Calculations on a Mo atom (in Cl2MoO2; bonded to 2 O and 2 Cl, and to N of the surface) of reacted MoO2Cl2 (split into ClMoO2 (on Ga and N) and Cl (on Ga)) on GaN(10-10) (clean surface) (1.01 nm⁻² coverage) with r2SCAN on r2SCAN+rVV10 geometries (remark: other products may be lower) yield a Bader atomic charge q(Mo) in the electronic ground state of 2.46 e.

With r2SCAN+rVV10, we obtain for a free-standing (101) slab of polar orthorhombic (Pca21) ZrO₂ with 12 cation layers ([001] polar axis, 1×2 in-plane supercell, 1 extra O²⁻ on the positive surface and 1 missing from the negative surface per 74 Å²) (remark: not checked against measurements) a surface stress component parallel to the 5.06 Å lattice vector (positive = tensile) of -1.07 N/m, a transverse surface stress (90° to the 5.06 Å cell axis, tensile > 0) of 4.00 N/m and an absolute in-plane shear surface stress parallel to the 5.06 Å cell edge of 0.61 N/m.

Calculations on Mn on Al's site at the intrinsic stacking fault on (111) in AlN (F-43m) (charge -1) with r²SCAN yield a local magnetic moment on Mn in the site adjacent to the fault plane of 4.24 μ_B and a m_Mn away from the fault (bulk-like site) of 4.19 μ_B.

With RPBE on r2SCAN geometries, we obtain for vacancy-mediated migration of Ru in elemental rhodium (Fm-3m) (Rh-site substitutional–vacancy pair, vacancy also on the Rh site) (remark: not checked against measurements) a barrier to long-range 3D migration of 2.01 eV, an energy of the highest solute–vacancy exchange transition state above the lowest-energy solute–vacancy pair of 2.01 eV and a solute–vacancy binding energy (positive = attractive) of 0.00 eV.

Calculations on ScRhSi2 (Pnma) (r2SCAN structure, axes b < a < c) with LAK yield a v_F (Fermi-surface average) of 5.24 ×10⁵ m/s.

Calculations on the etch step (*N)SiF3 + HF(g) + NH3(g) → *NH + NH3(g) + SiF4(g) (HF breaking the last Si-N back bond, with NH3 as the proton's relay; once the site has reacted with 2 HF) on amorphous Si₃N₄ with F and NH surface densities of 4.3 and 4.3 nm⁻², respectively (Si center with bond distances of 1.57, 1.58 and 1.58 Å to F and 1.67 Å to N before reaction, 1.67 Å bond cleaved, 1.16 nm² simulation cell) with RPBE//r2SCAN+rVV10 (remark: not checked against measurements; its edge-sharing tetrahedra may be unusually reactive; one patch of a glass that a learned potential made; one site of one small amorphous model; the surface is metastable, as it has a lower form) yield an overall reaction energy (isolated reactants to isolated products) of -0.82 eV, a reaction energy from separated reactants to adsorbed products of -0.77 eV and an energy to remove the two co-adsorbed product molecules to the gas phase of -0.05 eV.

Calculations on an O atom (bonded to 2 In and 1 Ga; 3.98 Å from the defect) at interstitial H (charge +1; as a hydroxyl; nearest metals Ga at 2.3 Å, In at 2.7 Å, In at 2.8 Å, Ga at 2.8 Å and In at 3.0 Å) in non-crystalline InGaZnO₄ with r²SCAN (remark: such values missed their lab check; a learned potential made the glass; the sign means little, as η is near 1) yield a ¹⁷O QCC (C_Q) of 3.71 MHz and a quadrupolar asymmetry parameter η_Q of 0.97.

Calculations on Si–N hydrolysis of SiH₃-NHSiH₃ (H-rich nitride/polysilazane cluster model) in pure water (3 additional explicit water molecules, pure water, associative mechanism) with LC-ωPBE-D3(BJ)/SMD//B3LYP-D4 (remark: this method missed its lab check; the change with temperature is unreliable; ωB97M-V's Si-N barriers are far below those from measured etch rates) yield a log10 of the pseudo-first-order Eyring rate constant per bond in s⁻¹ at 80 °C in pure water of -2.1 and a log10 of the pseudo-first-order Eyring rate constant per bond in s⁻¹ at 160 °C in pure water of -0.7.

Calculations on gaseous GeBr2I (name: dibromoiodogermyl radical) with ωB97M-V without VV10//ωB97X-D3(BJ) yield a dipole moment of 0.98 D.

Calculations on a peroxy linkage formed by self-trapped holes (charge state +2) in an amorphous oxide of In and Ga in the atomic ratio 2:1 (on atoms within a few Å of an O site at the VBM, initial O–In bond lengths 2.14, 2.19, 2.20 and 2.27 Å) with r²SCAN (remark: a learned potential made the glass; not checked against measurements, and a related check on crystals missed; a single hole may be bound too weakly; one site in one model) yield an effective correlation energy U of -0.44 eV.

With ωB97M-V//ωB97X-D3(BJ), we obtain for gaseous Co(O2CH)⁻ (quartet, rearranged, anion of: (formato)cobalt) (remark: the doublet is spin-contaminated, so the true gap may differ much) an electronic energy of the doublet relative to the quartet of 0.52 eV.

With RPBE//rev-vdW-DF2, we obtain for the surface step cyclo[C(CH₂CH₃)CH₂CH₂CH₂CH₂]* → cyclo[C(CH₂CH₃)CH₂CH₂CH₂CH]* + H* on the Ni-terminated δ-Ni₂Si(100) surface, axes b < a < c an activation energy from the adsorbed reactant of 0.05 eV.

With r2SCAN+rVV10, we obtain for Mo(CO)6 adsorbed on a full inhibitor layer of aniline (bound by aniline + OH* → C6H6N* + H2O; 4.5 per nm²) on amorphous Al2O3 with 7.2 OH per nm² (1.11 nm² cell) (remark: one patch of a glass that a learned potential made; the slab has a lower form) a shortest distance from the molecule's O to an inhibitor's H of 2.48 Å, a precursor Mo height above the top non-hydrogen atom of the undisturbed layer of 3.4 Å and a Bader charge of the adsorbate of -0.02 e.

Calculations on the etch step (*C)2SiH2 + H(g) → (*C)SiH3 + *C• (H• breaking the Si-C back bond, from the Si side; once the site has reacted with 1 H2) on 4H-SiC(0001) surface with each topmost Si atom terminated by one H atom (simulation box with 0.98 nm² in-plane area) with transition-state theory on r2SCAN+rVV10 (remark: this method missed its lab check on barriers; a lower path may exist; on the hexagonally stacked one of this polytype's two terraces; semilocal DFT tends to lower or remove radicals' barriers) yield a log10(r/s⁻¹) for barrier crossing per vacant site from the gas at 1 Torr and 25 °C of 4.8, a log10(r/s⁻¹) for barrier crossing per vacant site from the gas at 1 Torr and 250 °C of 5.0 and a log10(r/s⁻¹) for barrier crossing per vacant site from the gas at 1 Torr and 600 °C of 5.2.

With r²SCAN, we obtain for Ca-substituted polar orthorhombic ZrO₂ with Ca on 3.12% of cation sites and 1.56% of the O sites vacant to compensate it (in-plane lattice fixed to the polar phase's (001) plane at -3% biaxial strain, most stable orientation of this phase, one Zr₃₁CaO₆₃ special quasirandom structure) (remark: not checked against measurements) an energy relative to the polar o-phase (Pca2_1) film of -59.1 meV per formula unit.

With r2SCAN on r2SCAN+rVV10 geometries, we obtain for a Cl atom (in BCl; bonded to B) of reacted BCl3 (split into BCl (on Mo) and 2 × Cl (on Mo)) on bare Mo(110) (coverage 0.89 per nm²) (remark: other products may be lower) a Bader atomic charge q(Cl) in the electronic ground state of -0.73 e, a Bader charge of Cl with the core hole (hole charge included) of -0.09 e and a screening electrons gained by the adsorbate with the core hole (Bader count, which overstates charge transfer) of 0.82.

With B2GP-PLYP-D3(BJ)//ωB97X-D3(BJ), we obtain for GeF₄⁻ formation from gaseous GeF₄(PH₃) by electron-induced dipolar dissociation with loss of PH₃⁺ (remark: not checked against measurements) a thermochemical threshold E_th(0 K) of 8.41 eV.

Calculations on the gas-phase reaction GaMe2(OiPr) + H2O → GaMe2(OH) + iPrOH with ωB97M(2)//PBE0-D3(BJ) (remark: not checked against measurements; the saddle lies below the separated products; the reactants first form a complex; the barrier from the reactants' complex may be much higher) yield a ΔH‡ (298 K), one step, relative to separated reactants of -36.3 kJ/mol.

With r²SCAN, we obtain for F interstitial in amorphous In-Ga-Zn-O (In:Ga:Zn = 1:1:2) (site of a three-coordinate fluoride anion at charge -1, F bound to two Zn atoms at 2.00 and 2.14 Å and one Ga at 2.10 Å, Fermi energy at the conduction band edge, with respect to ½F₂) (remark: a learned potential made the glass; not checked against measurements; one site in one model; includes a lasting rearrangement of the glass) a formation energy in charge state -1 of -2.83 eV.

Calculations on Al₄₅V₇ (C2/m) with rev-vdW-DF2 yield an average volume per atom of 16.1 A^3/atom.

With HSE06 on r2SCAN geometries, we obtain for an O atom (bonded to 2 In and 1 Ga; 2.07 Å from the defect) at an O vacancy (charge +2; the missing O was bonded to 3 In and 1 Ga; nearest metals Ga at 2.1 Å, In at 2.5 Å, In at 2.5 Å, In at 2.6 Å and Zn at 2.8 Å) in amorphous indium gallium zinc oxide with an atomic ratio of In:Ga:Zn = 4:1:1 (remark: such values missed their lab check; a learned potential made the glass) a ¹⁷O QCC (C_Q) of 4.18 MHz.

With r2SCAN+rVV10, we obtain for wurtzite AlN with In on 25% of the cation sites, with the dopants filling adjacent basal planes in turn (stress-free, Al36In12N48 cell) a density (ρ) of 4.515 g/cm³, an effective polar phonon frequency normal to the c axis of 586 cm^-1 and an effective polar phonon frequency (∥ c) of 609 cm^-1.

With r2SCAN+rVV10, we obtain for polar orthorhombic HfO₂ with Ti substituting for 12.5% of the cations ((111) thin film under 0% epitaxial strain, equal biaxial, one Hf₂₈Ti₄O₆₄ SQS supercell, single-domain, Cartesian 1 along the longest lattice vector of the polar cell, 3 along +P with fluorite as the zero of polarization) a clamped-ion contribution to the piezoelectric constant e33 of 0.65 C/m², a relaxed-ion minus clamped-ion piezoelectric constant e33 of -2.53 C/m² and a C33 (clamped-ion) of 456 GPa.

Calculations on a Si atom (in H3O3Si; bonded to 2 H and O, and to O of the surface) of the adsorbed product of the step O-SiH3* + O3 → O-SiH2(OOOH)* (earlier: SiH3(NiPr2) binds at O-H and loses NiPr2 as HNiPr2) on hydroxylated α-cristobalite SiO₂(101) (single silanols, 4.9 OH/nm²) (0.61 nm⁻² coverage) with PBEsol ΔSCF on r2SCAN+rVV10 geometries (remark: its lab check passed, but had no case like this; the product may have lower forms) yield a Si 2p3/2 core-level binding energy (CLBE, from the surface's pre-adsorption vacuum level, aligned to one measured peak) of 107.66 eV and a Si 2p3/2 binding energy shift relative to the substrate peak of -0.74 eV.

With transition-state theory on HSE06-D3(BJ)//r2SCAN+rVV10, we obtain for SiCl4 adsorbed on H–Si(110) (every top-layer Si singly H-terminated) (cell footprint 1.25 nm², gas pressure set to 10 Pa) (remark: not checked against measurements) a log10 θ_mol,eq (fractional, non-reactive) at 250 °C of -8.4.

Calculations on rock-salt Al₀.₆₇Sc₀.₃₃N doped with 2.08 at.% Lu (cation basis) (σ = 0, single SQS configuration, Al₃₁Sc₁₆LuN₄₈) with PBEsol (remark: the same calculation in HSE06 missed its lab check) yield a theoretical band gap (counting any defect levels) of 1.00 eV.

With ωB97M-V//ωB97X-D3(BJ), we obtain for gaseous SnCl (name: tin monochloride) an energy change on structural relaxation of the cation after vertical ionization of -0.08 eV and an anion relaxation energy (E_relaxed − E_neutral geometry) of -0.13 eV.

Calculations on one gallium atom on an unsupported hexagonal BN monolayer with a 21.8° tilt boundary of five- and seven-membered rings, with B-B bonds (at the highest point of the minimum-energy path through the sheet) with r2SCAN+rVV10 yield a Δz from the sheet mid-plane (positive upward) of -0.02 Å, a net Bader charge of Ga of 1.02 e, an atomic moment of gallium by Hirshfeld analysis of 0.14 μ_B, a total spin moment M_tot of 1 μ_B, a shortest Ga-N distance of 1.80 Å and a shortest Ga-B distance of 1.90 Å.

With HISS, we obtain for a Si dangling bond (backed by two Si and one O) near the interface of Al2O3 on Si(001) (0.6 Å into the Si from interface 2, the lower (001) face of Si against Al2O3, total charge +1, reaction: Si-H → bare Si + H in a nearby bond) (remark: one path at one site in one model; the same calculation in HSE06 missed its lab check) an energy of the transition state relative to the neutral passivated site alone and a hole at the valence edge of Si of 2.33 eV and an energy of the final state relative to the neutral passivated site alone and a hole at the valence edge of Si of 1.60 eV.

With r2SCAN-D4/SMD//B3LYP-D4, we obtain for the F⁻-assisted Si–O hydrolysis step in the aqueous etching of SiO₂ (modeled by the Si(OSiH₃)F₂-OSiH₃ cluster) (associative attack at 1 molar etchant, with 3 more water molecules included explicitly) (remark: this method missed its lab check) a Gibbs free energy of the reactant complex relative to the separated reactants at 25 °C of 13.7 kJ/mol, a G(TS1) − G(separated reactants) for Si–O formation at 25 °C of 39.0 kJ/mol, a Gibbs free energy at 25 °C of adduct intermediate Int1 referenced to the infinitely separated reactants of -3.1 kJ/mol, a Gibbs free energy change from the isolated reactants to the second transition state (hydrogen transfer) at 25 °C of 16.4 kJ/mol, a Gibbs free energy change from the separated reactants to the second intermediate, an adduct, at 25 °C of 3.5 kJ/mol and a G(TS3, Si-O breaking + H transfer) − G(separated reactants) at 25 °C of 35.1 kJ/mol.

With r²SCAN, we obtain for the C40 VSi₂(0001)/C40 VSi₂(0001) interface with 2.8 × 10¹⁴ O atoms/cm² (sequence from the lowest layer up, close-packed atomic rows parallel to each other) (remark: an idealized interface) a mean net Bader charge on interlayer O of -1.68 e, a minimum O-Si distance of 1.70 Å and a minimum O-V distance of 1.98 Å.

Calculations on the gas-phase dissociation nPrCOOH⁺ (rearranged) → CH3CH2CH2CO + OH⁺ (parent molecule: butyric acid) with ωB97M-V//ωB97X-D3(BJ) (remark: not checked against measurements) yield a dissociation energy (T = 0 K) of 8.31 eV.